{"compound": "Ca3Pd2Zn3", "space_group": "#63", "method": "DFT-r2SCAN", "absorption of a small sphere in water (400 to 700 nm) [μm²/μm³]": 30, "absorption of a small sphere in water (700 to 1350 nm) [μm²/μm³]": 5.0}
{"compound": "Co2Ni9Ga", "space_group": "#123", "method": "DFT-r2SCAN", "absorption of a small sphere in water (400 to 700 nm) [μm²/μm³]": 13, "absorption of a small sphere in water (700 to 1350 nm) [μm²/μm³]": 3.3}
{"compound": "TaNb4Ga3", "space_group": "I4/mcm", "method": "DFT-r2SCAN", "absorption of a small sphere in water (400 to 700 nm) [μm²/μm³]": 11, "absorption of a small sphere in water (700 to 1350 nm) [μm²/μm³]": 4.3}
{"compound": "Ba2Pd4In5", "space_group": "#69", "method": "DFT-r2SCAN", "absorption of a small sphere in water (400 to 700 nm) [μm²/μm³]": 28, "absorption of a small sphere in water (700 to 1350 nm) [μm²/μm³]": 5.5}
{"compound": "Co2ZnAl3", "space_group": "#123", "method": "DFT-r2SCAN", "absorption of a small sphere in water (400 to 700 nm) [μm²/μm³]": 15, "absorption of a small sphere in water (700 to 1350 nm) [μm²/μm³]": 4.1}
{"compound": "NbFeRuZn", "space_group": "#119", "method": "DFT-r2SCAN", "absorption of a small sphere in water (400 to 700 nm) [μm²/μm³]": 9.7, "absorption of a small sphere in water (700 to 1350 nm) [μm²/μm³]": 4.1}
{"compound": "Sr3Rh2Au2Ge4", "space_group": "#71", "method": "DFT-r2SCAN", "absorption of a small sphere in water (400 to 700 nm) [μm²/μm³]": 22, "absorption of a small sphere in water (700 to 1350 nm) [μm²/μm³]": 6.5}
{"compound": "Ca3Mg7Rh4", "space_group": "#12", "method": "DFT-r2SCAN", "absorption of a small sphere in water (400 to 700 nm) [μm²/μm³]": 21, "absorption of a small sphere in water (700 to 1350 nm) [μm²/μm³]": 4.8}
{"compound": "Ni4Rh5", "space_group": "#139", "method": "DFT-r2SCAN", "absorption of a small sphere in water (400 to 700 nm) [μm²/μm³]": 9.3, "absorption of a small sphere in water (700 to 1350 nm) [μm²/μm³]": 2.2}
{"compound": "Ti2Ni2Pt", "space_group": "P4/mbm", "method": "DFT-r2SCAN", "absorption of a small sphere in water (400 to 700 nm) [μm²/μm³]": 9.1, "absorption of a small sphere in water (700 to 1350 nm) [μm²/μm³]": 4.4}
{"compound": "Ti2Pd3Cu2", "space_group": "#12", "method": "DFT-r2SCAN", "absorption of a small sphere in water (400 to 700 nm) [μm²/μm³]": 9.9, "absorption of a small sphere in water (700 to 1350 nm) [μm²/μm³]": 3.9}
{"compound": "La2Pd3PtP4", "space_group": "P-4m2", "method": "DFT-r2SCAN", "absorption of a small sphere in water (400 to 700 nm) [μm²/μm³]": 17, "absorption of a small sphere in water (700 to 1350 nm) [μm²/μm³]": 8.1}